First-principles data

HSE06 band edges on the r2SCAN+rVV10 line-up run on a shorted capacitor of wurtzite Al0.67Sc0.33N (0001) between Ti-ended TiN(111) electrodes, 8 cation planes thick, ordered alloy with zigzag chains of the rarer cation, at +2% biaxial strain, rock-salt TiN strained to fit the film, abrupt single-domain model (remark: this method missed its lab check) finished: electron injection barrier at the electrode from which the polarization points away = 0.78 eV, n-type Schottky barrier with polarisation pointing towards the interface = 1.83 eV, hole injection barrier at the electrode from which the polarization points away = 3.13 eV, hole Schottky barrier height with polarization pointing toward the interface = 2.08 eV
PBE0-D3(BJ) on r2SCAN+rVV10 geometries run on amorphous HfSiO₄ network, reaction Hf-O + H2O → Hf-OH + H-O of one molecule with one Hf-O bond, local geometry of one 2.01 Å bond selected for an energetically low transition state: target Hf linked to 6 O, outgoing O to 1 Si and 1 Hf at 103° relative to the reacting bond (remark: a learned potential made the glass; the attacked bond doesn't fully break) finished: computed electronic gap of the cell at k = 0 in the transition state (TS) = 6.66 eV, computed zone-center band gap of the reacted supercell = 6.64 eV
ωB97M-V//ωB97X-D3(BJ) run on the gas-phase dissociation CCl3Br⁻ → CCl2Br + Cl⁻ (remark: not checked against measurements) finished: dissociation energy at 0 K = 0.75 eV
r2SCAN molecular dynamics run on clean W(100), one impact of a neutral 8 eV He atom, 0° off-normal, 0 K slab, initial line of flight 0.70 Å from W in the top layer and 1.57 Å from W at z = 1.5 Å, depth z positive into the slab from the outermost host atom (remark: one trajectory, not a mean) finished: change in potential energy ΔU at t = 0.7 fs = 0.03 eV, change in potential energy ΔU at t = 4 fs = 0.10 eV, change in potential energy ΔU at t = 7.3 fs = 0.26 eV, change in potential energy ΔU at t = 10.7 fs = 1.28 eV, change in potential energy ΔU at t = 13.8 fs = 5.99 eV, change in potential energy ΔU at t = 15.9 fs = 3.87 eV